With r2SCAN + SOC, we obtain for electron transport in S3 Se1 Sn2 in Cm a highest power factor over relaxation time (300 K) of 16 ×10¹⁰ W/(m K² s), a highest power factor over relaxation time (600 K) of 42 ×10¹⁰ W/(m K² s) and a highest power factor over relaxation time (900 K) of 70 ×10¹⁰ W/(m K² s).
Calculations on electron transport in Ag4 Bi3 In1 S8 in R-3m with r2SCAN + SOC (remark: The undoped crystal's own electrons and holes change the coefficient by 10 μV/K or more up to 10²⁰ per cm³ at 300 K, up to 10²⁰ at 600 K and up to 10²⁰ at 900 K, and the second set's often at heavier doping and lower temperature too. Those values, of which some even have their sign reversed, hang on the overlap, and on giving electrons and holes the same relaxation time. r2SCAN can close a real gap. HSE06 gives these bands a gap of 0.06 eV) yield a highest power factor over relaxation time (300 K) of 0.99 ×10¹⁰ W/(m K² s), a highest power factor over relaxation time (600 K) of 2.9 ×10¹⁰ W/(m K² s) and a highest power factor over relaxation time (900 K) of 5.7 ×10¹⁰ W/(m K² s).
With r2SCAN + SOC, we obtain for holes in Ag2PtF6 in R-3 (remark: The holes are so heavy that they may hop rather than move in bands, which the calculation assumes) a highest power factor over relaxation time (300 K) of 8.3 ×10¹⁰ W/(m K² s), a highest power factor over relaxation time (600 K) of 7.5 ×10¹⁰ W/(m K² s) and a highest power factor over relaxation time (900 K) of 6.8 ×10¹⁰ W/(m K² s).
Calculations on electrons in MgP2O6 in C2/c with r2SCAN + SOC yield a highest power factor over relaxation time (300 K) of 3.0 ×10¹⁰ W/(m K² s), a highest power factor over relaxation time (600 K) of 8.3 ×10¹⁰ W/(m K² s) and a highest power factor over relaxation time (900 K) of 15 ×10¹⁰ W/(m K² s).
With r2SCAN + SOC, we obtain for electrons in RhSiTe in P21/c (remark: The undoped crystal's own electrons and holes change the coefficient by 10 μV/K or more up to 10¹⁸ per cm³ at 600 K and up to 10¹⁹ at 900 K, and the second set's often at heavier doping and lower temperature too. Those values, of which some even have their sign reversed, hang on the gap, and on giving electrons and holes the same relaxation time. r2SCAN usually makes a gap too narrow. HSE06 gives these bands a gap of 0.95 eV) a highest power factor over relaxation time (300 K) of 23 ×10¹⁰ W/(m K² s), a highest power factor over relaxation time (600 K) of 59 ×10¹⁰ W/(m K² s) and a highest power factor over relaxation time (900 K) of 82 ×10¹⁰ W/(m K² s).
With r2SCAN + SOC, we obtain for electrons in CuAlSiSe4 in I-4 a highest power factor over relaxation time (with a coefficient of at least 100 microvolt per K, 300 K) of 9.7 ×10¹⁰ W/(m K² s).
With HSE06 + SOC, we obtain for hole-type charge carriers in Ag1 Cu1 Ge1 Hg1 S4 in I-4 a highest power factor over relaxation time (300 K) of 17 ×10¹⁰ W/(m K² s), a highest power factor over relaxation time (600 K) of 47 ×10¹⁰ W/(m K² s) and a highest power factor over relaxation time (900 K) of 75 ×10¹⁰ W/(m K² s).
Calculations on hole-type charge carriers in Li₂C₆H₄O₈S₂·2H₂O in P-1 with HSE06 + SOC (remark: The holes are so heavy that they may hop rather than move in bands, which the calculation assumes) yield a highest power factor over relaxation time (300 K) of 5.1 ×10¹⁰ W/(m K² s), a highest power factor over relaxation time (600 K) of 4.3 ×10¹⁰ W/(m K² s) and a highest power factor over relaxation time (900 K) of 3.3 ×10¹⁰ W/(m K² s).
Calculations on hole-type charge carriers in HfZrO₄ (hafnium zirconate) in P2₁/c with HSE06 + SOC yield a highest power factor over relaxation time (300 K) of 5.7 ×10¹⁰ W/(m K² s), a highest power factor over relaxation time (600 K) of 15 ×10¹⁰ W/(m K² s) and a highest power factor over relaxation time (900 K) of 28 ×10¹⁰ W/(m K² s).
With r2SCAN + SOC, we obtain for hole-type charge carriers in Ba2 Mg1 P2 in Ibam (remark: The undoped crystal's own electrons and holes change the coefficient by 10 μV/K or more up to 10¹⁸ per cm³ at 900 K, and the second set's often at heavier doping and lower temperature too. Those values hang on the gap, and on giving electrons and holes the same relaxation time. r2SCAN usually makes a gap too narrow. HSE06 gives these bands a gap of 1.27 eV) a highest power factor over relaxation time (300 K) of 11 ×10¹⁰ W/(m K² s), a highest power factor over relaxation time (600 K) of 32 ×10¹⁰ W/(m K² s) and a highest power factor over relaxation time (900 K) of 47 ×10¹⁰ W/(m K² s).
Calculations on hole-type charge carriers in Mg1 Ni2 Sb2 Ti1 in I-42d with r2SCAN + SOC (remark: The undoped crystal's own electrons and holes change the coefficient by 10 μV/K or more up to 10¹⁹ per cm³ at 600 K and up to 10²⁰ at 900 K, and the second set's often at heavier doping and lower temperature too. Those values hang on the gap, and on giving electrons and holes the same relaxation time. HSE06 gives these bands a gap of 0.54 eV) yield a highest power factor over relaxation time (with a coefficient of at least 100 microvolt per K, 300 K) of 13 ×10¹⁰ W/(m K² s).
Calculations on electron transport in Cu1 In1 Mo2 O8 in C2/c with r2SCAN + SOC (remark: The undoped crystal's own electrons and holes change the coefficient by 10 μV/K or more up to 10¹⁹ per cm³ at 600 K and up to 10²⁰ at 900 K, and the second set's often at heavier doping and lower temperature too. Those values hang on the gap, and on giving electrons and holes the same relaxation time. r2SCAN usually makes a gap too narrow. HSE06 gives these bands a gap of 1.18 eV) yield a highest power factor over relaxation time (300 K) of 12 ×10¹⁰ W/(m K² s), a highest power factor over relaxation time (600 K) of 22 ×10¹⁰ W/(m K² s) and a highest power factor over relaxation time (900 K) of 26 ×10¹⁰ W/(m K² s).
With HSE06 + SOC, we obtain for electron transport in Al₂O₃ (aluminium oxide) in C2/m a highest power factor over relaxation time (300 K) of 2.7 ×10¹⁰ W/(m K² s), a highest power factor over relaxation time (600 K) of 7.6 ×10¹⁰ W/(m K² s) and a highest power factor over relaxation time (900 K) of 14 ×10¹⁰ W/(m K² s).
With HSE06 + SOC, we obtain for electron transport in In1 O8 Se2 V1 in Pm a highest power factor over relaxation time (300 K) of 14 ×10¹⁰ W/(m K² s), a highest power factor over relaxation time (600 K) of 20 ×10¹⁰ W/(m K² s) and a highest power factor over relaxation time (900 K) of 24 ×10¹⁰ W/(m K² s).
With r2SCAN + SOC, we obtain for holes in Ca2Sb2O7 in Fd-3m (remark: The undoped crystal's own electrons and holes change the coefficient by 10 μV/K or more up to 10¹⁹ per cm³ at 600 K and up to 10²⁰ at 900 K, and the second set's often at heavier doping and lower temperature too. Those values, of which some even have their sign reversed, hang on the gap, and on giving electrons and holes the same relaxation time. r2SCAN usually makes a gap too narrow. HSE06 gives these bands a gap of 1.44 eV) a highest power factor over relaxation time (300 K) of 21 ×10¹⁰ W/(m K² s), a highest power factor over relaxation time (600 K) of 29 ×10¹⁰ W/(m K² s) and a highest power factor over relaxation time (900 K) of 29 ×10¹⁰ W/(m K² s).
With r2SCAN + SOC, we obtain for electron transport in Pb7 Sn1 Te8 in Fm-3m (remark: The undoped crystal's own electrons and holes change the coefficient by 10 μV/K or more up to 10¹⁸ per cm³ at 300 K, up to 10¹⁹ at 600 K and up to 10¹⁹ at 900 K, and the second set's often at heavier doping and lower temperature too. Those values hang on the overlap, and on giving electrons and holes the same relaxation time. r2SCAN can close a real gap. HSE06 gives these bands no gap) a highest power factor over relaxation time (300 K) of 5.4 ×10¹⁰ W/(m K² s), a highest power factor over relaxation time (600 K) of 23 ×10¹⁰ W/(m K² s) and a highest power factor over relaxation time (900 K) of 54 ×10¹⁰ W/(m K² s).